MgCu2Sr2O2Se2 (I4/mmm) by r2SCAN => computed min. direct gap 1.714 eV
intermetallic MnFeZn4 (P4/mmm) by WC => mean density of states in a window of roughly ±0.2 eV centred on EF 0.482 states/eV per atom, spin polarisation near the Fermi level -16.59 %, largest on-site spin moment 2.595 μB
yttrium zirconium oxide (Y3ZrO) (Pm-3m) by LDA => lowest Γ-point phonon frequency excluding acoustic modes (imaginary reported as negative) 136.5 cm⁻¹
intermetallic CoCu (Amm2) by PBEsol+DMFT => maximum PM-phase persistent d-shell moment 1.112 μB, highest instantaneous on-site magnetic moment of the d electrons 1.659 μB, quasiparticle mass enhancement factor m*/mb 2.831
ZnSr2O2Br2 (C2/m), under biaxial strain of -0.5% in the (100) plane by PBEsol => static k value 11.5
intermetallic Mo3Au2 (I4/mmm) by r2SCAN => crystallographic density Dx 13.78 g/cm³, average distance from each atom to its closest neighbor 2.704 Å, lattice parameter a 3.345 Å, length of lattice vector c 14.68 Å, mean Mo-site bond distance (CN = 14) 2.939 Å
intermetallic NbRuZn (P63/mmc) by PBEsol (remark: doubtful: the cell is unstable against strain in DFT) => second-order elastic constant C11 224.4 GPa, second-order elastic constant C12 304.1 GPa, second-order elastic constant C13 99.56 GPa, second-order elastic constant C33 441.4 GPa, second-order elastic constant C44 -15.58 GPa
TiP2O6F2 (P-3m1), -0.75% biaxial strain in the (0001) plane by HSE06+D3 => lattice parameter a 5.178 Å, crystallographic density Dx 2.864 g/cm³, average distance from each atom to its closest neighbor 1.543 Å, shortest center-to-vertex distance in the P coordination polyhedron 1.497 Å, longest P bond length in the first coordination shell 1.541 Å, lattice strain perpendicular to the (0001) planes 1.213 %
magnesium cadmium mercury telluride (MgCdHg4Te6) (P3m1) by r2SCAN (remark: without LO-TO splitting) => highest optical phonon frequency at Γ 255 cm⁻¹
intermetallic V5Pt (C2/m) by PBEsol => mean density of states in a window of roughly ±0.2 eV centred on EF 0.760 states/eV per atom, modulus of rigidity (Hill average) 84.39 GPa, modulus of elasticity (Hill average) 225.1 GPa, isotropic Poisson ratio (VRH) 0.334, aggregate compressional wave velocity VP 5.982 km s⁻¹, isotropic aggregate VS 2.989 km s⁻¹
intermetallic RhNiAl2 (Fm-3m) by PET-OMAD-S (machine-learned potential) => cell volume per atom 12.5 A^3/atom
intermetallic VPd2Cu (P4/mmm) by LAK => mean density of states in a window of roughly ±0.2 eV centred on EF 0.858 states/eV per atom, Fermi velocity averaged over the Fermi surface 3.414 10⁵ m/s
Mg2Sr3BaSb2As2 (Cm) by r2SCAN => hole effective mass (harmonic mean over directions) 0.453 m₀, highest phonon frequency at q = 0 for the cell used in the calculation 255.2 cm⁻¹, mixing energy relative to BaSr3Mg2Sb4 and BaSr3Mg2As4 in the Cm structure -2.261 meV atom⁻¹
NiSrTeO6 (P312), under biaxial strain of +3.6% in the (0001) plane by WC => computed VBM–CBM gap 1.00 eV
chalcopyrite AlGaN2, under biaxial strain of -1.5% in the (001) plane by HSE06 => computed min. direct gap 4.388 eV, energy difference ΔE with respect to the unstrained lattice 4.772 meV atom⁻¹, average in-plane stress (σxx + σyy)/2 (tensile > 0) -4.619 GPa
CoIrGe2 (Pmn21) by optB88-vdW => E_f -0.23 eV atom⁻¹
intermetallic Au2AgSn (P4/mmm) by MACE-MPA-0 (machine-learned potential) => cell volume per atom 19.9 A^3/atom
quaternary Heusler SnNiCoMn (F-43m), under biaxial strain of -0.5% in the (001) plane by MACE-MPA-0 (machine-learned potential) => energy difference ΔE with respect to the unstrained lattice 0.206 meV atom⁻¹, average in-plane stress (σxx + σyy)/2 (tensile > 0) -0.472 GPa
BeZnSe2 (P-4m2) by PBEsol => highest phonon frequency at q = 0 for the cell used in the calculation 516.1 cm⁻¹, mixing energy relative to ZnSe and BeSe in the F-43m structure 25.16 meV atom⁻¹
NaSbO2 (C2/c) by PET-OMat-S (machine-learned potential) => bulk modulus B 33 GPa
Al2GaBSb4 (Amm2) by LDA => lowest Γ-point phonon frequency excluding acoustic modes (imaginary reported as negative) 34.95 cm⁻¹
zinc tin selenide (ZnSnSe3) (R-3) by LDA (remark: doubtful: the gap is so narrow that the bands may be inverted) => electron effective mass 0.05 m₀
V2Hf2CN3 (Cmmm) by PBEsol+DMFT => maximum PM-phase persistent d-shell moment 0.536 μB, highest instantaneous on-site magnetic moment of the d electrons 1.838 μB, quasiparticle mass enhancement factor m*/mb 1.650
magnesium aluminum tin oxide (MgAl2SnO6) (R3), under biaxial strain of +1.5% in the (0001) plane by PBEsol => energy difference ΔE with respect to the unstrained lattice 6.081 meV atom⁻¹, average in-plane stress (σxx + σyy)/2 (tensile > 0) 6.520 GPa